Computed values

compound	case	theory	remark	result
the reaction MoCp(CO)2(NO)(g) + 11/3 O3(g) → Mo(s) + 7 CO2(g) + 5/2 H2(g) + 1/2 N2(g)	-	optB88-vdW//rev-vdW-DF2	this method missed its lab check, putting depositions too far uphill	electronic reaction energy -28.78 eV; reaction free energy with each gas at 1 bar (200 °C) -32.16 eV; reaction free energy with each gas at 1 bar (300 °C) -32.80 eV; reaction free energy with each gas at 1 bar (400 °C) -33.45 eV
densified form of amorphous SiO2	one CO2 molecule, at one cell's bottleneck, in a ring of 10 Si and 10 O atoms, centred 1.97 Å from the nearest atom of the undisturbed glass, closest contact O to O 2.47 Å, at the transition state	r2SCAN+rVV10	the glass is a bond-switching model	Bader charge of the molecule -0.05 e; longest bond length in the molecule 1.163 Å; largest displacement of an atom of the glass 0.83 Å; strain energy of the glass 0.98 eV; strain energy that stays once the gas is removed 0.08 eV
gas-phase dissociative electron attachment e⁻ + AlCl3(PMe3) → AlCl2(PMe3) + Cl⁻	-	B2GP-PLYP-D3(BJ)//ωB97X-D3(BJ)	not checked against measurements	thermochemical threshold energy at 0 K 1.77 eV
Ga-doped wurtzite Al0.67Sc0.33N with Ga on 16.7% of cation sites	biaxially strained (+1%) (0001) film, single Al24Sc16Ga8N48 SQS, coherent polarization reversal through the layered hexagonal phase	r2SCAN+rVV10	-	volume per cation site (at the transition state) 21.35 Å³; c/a ratio (at the transition state) 1.369; calculated band gap (at the transition state) 1.9 eV
perovskite (SrTiO3)_4 cell with Sc occupying 1 and Nb occupying 1 of the Ti positions	lowest-energy configuration found, zero stress, space group P1, pseudocubic axes with a ≤ b ≤ c	r2SCAN+rVV10	not checked against measurements	lattice constant a 3.945 Å; lattice constant b 3.945 Å; lattice constant c 3.988 Å; volume per formula unit 62.06 Å³; mean bond angle at the anions that join octahedra 168.1 degrees; largest deviation of a cell angle from 90° 0.1 degrees
Y- and W-codoped o-ZrO2 (Pca2₁), Y at 12.5% and W at 6.25% of the cation sublattice	at zero stress, single quasirandom Zr26Y4W2O64 supercell without domain walls, tensor axes: 1 long axis, 3 along P (P = 0 in fluorite)	HSE	not checked against measurements	elastic constant C11 277 GPa; elastic constant C22 355 GPa; elastic constant C33 362 GPa; elastic constant C23 117 GPa; elastic constant C13 78 GPa; elastic constant C12 104 GPa
gas-phase reaction ZnEt2(py) → ZnEt2 + pyridine	py: pyridine	ωB97M-V//PBE0-D3(BJ)	not checked against measurements	bond dissociation enthalpy at 298 K 41.8 kJ/mol; Gibbs energy of reaction at 298 K and 1 bar -8 kJ/mol; Gibbs energy of reaction at 500 K and 1 bar -44 kJ/mol; Gibbs energy of reaction at 700 K and 1 bar -80 kJ/mol
Al/Rh-terminated RhAl(110) with adsorbed CH2NH	-	rev-vdW-DF2	-	zero-point energy change on adsorption 0.06 eV; net Bader charge on the adsorbate -0.75 e; work function change on adsorption (one adsorbate per 1.01 nm²) -0.42 eV; highest harmonic wavenumber of the adsorbate 3337 cm-1